Simulation summary

Calculations on Hf3Ti2Zn3 (Immm, no. 71) with r²SCAN yield a mean Bader basin volume (Hf) of 18.3 Å³, a mean Bader basin volume (Ti) of 14.3 Å³ and a mean Bader basin volume (Zn) of 19.5 Å³.

With r²SCAN, we obtain for Sc4CoNi (C2/c) a mean Bader basin volume (Sc) of 14.4 Å³, a mean Bader basin volume (Co) of 25.6 Å³ and a mean Bader basin volume (Ni) of 32.5 Å³.

With r²SCAN, we obtain for CoGeU (Pnma, no. 62) a mean Bader basin volume (U) of 20.1 Å³, a mean Bader basin volume (Co) of 14.5 Å³ and a mean Bader basin volume (Ge) of 18.3 Å³.

Calculations on Sc6Ga2CN (Fm-3m) with r²SCAN yield a mean Bader basin volume (Sc) of 11.7 Å³, a mean Bader basin volume (Ga) of 35.3 Å³, a mean Bader basin volume (C) of 16.9 Å³ and a mean Bader basin volume (N) of 14.5 Å³.

With r²SCAN, we obtain for GaMgRh4Zn2 (P4/mmm, no. 123) a mean Bader basin volume (Mg) of 4.9 Å³, a mean Bader basin volume (Rh) of 17.8 Å³, a mean Bader basin volume (Zn) of 11.0 Å³ and a mean Bader basin volume (Ga) of 10.9 Å³.

Calculations on MnS5Sr2Y (Cmc21, no. 36) with r²SCAN yield a mean Bader basin volume (Sr) of 18.7 Å³, a mean Bader basin volume (Y) of 14.5 Å³, a mean Bader basin volume (Mn) of 11.8 Å³ and a mean Bader basin volume (S) of 30.3 Å³.

With r²SCAN, we obtain for CaCuF6Na (P-31c, no. 163) a mean Bader basin volume (Na) of 8.6 Å³, a mean Bader basin volume (Ca) of 12.2 Å³, a mean Bader basin volume (Cu) of 7.0 Å³ and a mean Bader basin volume (F) of 15.5 Å³.

Calculations on Br2ClTl (Pnna, no. 52) with r2SCAN+rVV10 yield a mean Bader basin volume (Tl) of 19.0 Å³, a mean Bader basin volume (Br) of 34.8 Å³ and a mean Bader basin volume (Cl) of 30.6 Å³.

Calculations on LaNaPo2 (R-3m, no. 166) with r2SCAN+rVV10 yield a mean Bader basin volume (Na) of 10.6 Å³, a mean Bader basin volume (La) of 24.6 Å³ and a mean Bader basin volume (Po) of 55.1 Å³.

Calculations on KFe2As2 (I4/mmm) with r²SCAN yield a mean Bader basin volume (K) of 21.0 Å³, a mean Bader basin volume (Fe) of 13.3 Å³ and a mean Bader basin volume (As) of 30.2 Å³.

Calculations on BaIrZn3 (Pm-3m) with r²SCAN yield a mean Bader basin volume (Ba) of 27.8 Å³, a mean Bader basin volume (Ir) of 26.7 Å³ and a mean Bader basin volume (Zn) of 20.3 Å³.

Calculations on Ti6Mn5Si (Pmmn) with r²SCAN yield a mean Bader basin volume (Ti) of 10.3 Å³, a mean Bader basin volume (Mn) of 16.6 Å³ and a mean Bader basin volume (Si) of 20.0 Å³.

Calculations on CsF4Ga (P4/mmm, no. 123) with r²SCAN yield a mean Bader basin volume (Cs) of 32.8 Å³, a mean Bader basin volume (Ga) of 6.5 Å³ and a mean Bader basin volume (F) of 14.5 Å³.

Calculations on Li2O7PbTa2 (I4/mmm, no. 139) with r²SCAN yield a mean Bader basin volume (Li) of 3.2 Å³, a mean Bader basin volume (Pb) of 18.7 Å³, a mean Bader basin volume (Ta) of 8.9 Å³ and a mean Bader basin volume (O) of 14.2 Å³.

With r2SCAN+rVV10, we obtain for Br8In3Na3Pb (R-3m, no. 166) a mean Bader basin volume (Na) of 9.7 Å³, a mean Bader basin volume (Pb) of 25.0 Å³, a mean Bader basin volume (In) of 31.5 Å³ and a mean Bader basin volume (Br) of 40.7 Å³.

With r²SCAN, we obtain for BLi2NaO3 (P21/c, no. 14) a mean Bader basin volume (Na) of 8.4 Å³, a mean Bader basin volume (Li) of 2.9 Å³, a mean Bader basin volume (B) of 1.7 Å³ and a mean Bader basin volume (O) of 17.2 Å³.

Calculations on orthorhombic N2SnZn (Pna21, no. 33) with r²SCAN yield a mean Bader basin volume (Zn) of 11.1 Å³, a mean Bader basin volume (Sn) of 13.9 Å³ and a mean Bader basin volume (N) of 14.5 Å³.

Calculations on AgCu2Mg2Sc5 (P4/mbm, no. 127) with r²SCAN yield a mean Bader basin volume (Sc) of 14.3 Å³, a mean Bader basin volume (Mg) of 16.9 Å³, a mean Bader basin volume (Cu) of 34.2 Å³ and a mean Bader basin volume (Ag) of 35.8 Å³.

Calculations on NiSc3Zr (C2/m, no. 12) with r²SCAN yield a mean Bader basin volume (Sc) of 14.6 Å³, a mean Bader basin volume (Zr) of 32.4 Å³ and a mean Bader basin volume (Ni) of 26.5 Å³.

Calculations on Ca5In3La (P63/mcm, no. 193) with r²SCAN yield a mean Bader basin volume (Ca) of 17.7 Å³, a mean Bader basin volume (La) of 29.8 Å³ and a mean Bader basin volume (In) of 56.7 Å³.

With r²SCAN, we obtain for Ag4GaZn5 (P4/mmm, no. 123) a mean Bader basin volume (Ag) of 17.6 Å³, a mean Bader basin volume (Zn) of 13.8 Å³ and a mean Bader basin volume (Ga) of 17.2 Å³.

Calculations on AgCa2CuF8 (P-1, no. 2) with r2SCAN+U yield a mean Bader basin volume (Ag) of 15.3 Å³, a mean Bader basin volume (Ca) of 11.4 Å³, a mean Bader basin volume (Cu) of 10.3 Å³ and a mean Bader basin volume (F) of 13.8 Å³.

With r²SCAN, we obtain for AsPPt (P213, no. 198) a mean Bader basin volume (Pt) of 18.3 Å³, a mean Bader basin volume (As) of 16.7 Å³ and a mean Bader basin volume (P) of 15.5 Å³.

Calculations on LiN3Ti2 (Immm, no. 71) with r²SCAN yield a mean Bader basin volume (Li) of 2.8 Å³, a mean Bader basin volume (Ti) of 7.2 Å³ and a mean Bader basin volume (N) of 12.8 Å³.

With r²SCAN, we obtain for B2Ir5Mg2Si (P4/mbm, no. 127) a mean Bader basin volume (Mg) of 5.0 Å³, a mean Bader basin volume (Ir) of 18.9 Å³, a mean Bader basin volume (Si) of 8.9 Å³ and a mean Bader basin volume (B) of 6.4 Å³.

With r²SCAN, we obtain for AuLa3Pd2 (R-3c, no. 167) a mean Bader basin volume (La) of 24.8 Å³, a mean Bader basin volume (Pd) of 31.1 Å³ and a mean Bader basin volume (Au) of 33.2 Å³.

With r²SCAN, we obtain for In5LaRh6 (Cmmm, no. 65) a mean Bader basin volume (La) of 18.1 Å³, a mean Bader basin volume (Rh) of 18.7 Å³ and a mean Bader basin volume (In) of 15.8 Å³.

With r²SCAN, we obtain for Cr4GaNaS8 (F-43m, no. 216) a mean Bader basin volume (Na) of 8.6 Å³, a mean Bader basin volume (Ga) of 13.9 Å³, a mean Bader basin volume (Cr) of 9.9 Å³ and a mean Bader basin volume (S) of 25.3 Å³.

With r2SCAN+rVV10, we obtain for InPdTe3Ti (P21/m, no. 11) a mean Bader basin volume (Pd) of 19.4 Å³, a mean Bader basin volume (In) of 25.8 Å³, a mean Bader basin volume (Ti) of 10.9 Å³ and a mean Bader basin volume (Te) of 32.6 Å³.

Calculations on Al5CrRh (P4/mmm, no. 123) with r²SCAN yield a mean Bader basin volume (Cr) of 14.5 Å³, a mean Bader basin volume (Rh) of 33.8 Å³ and a mean Bader basin volume (Al) of 12.3 Å³.

Calculations on AlSc2Ti (P4/mmm, no. 123) with r²SCAN yield a mean Bader basin volume (Sc) of 13.8 Å³, a mean Bader basin volume (Ti) of 21.9 Å³ and a mean Bader basin volume (Al) of 31.4 Å³.

With r2SCAN+rVV10, we obtain for AcP2 (Cc, no. 9) a mean Bader basin volume (Ac) of 24.5 Å³ and a mean Bader basin volume (P) of 25.5 Å³.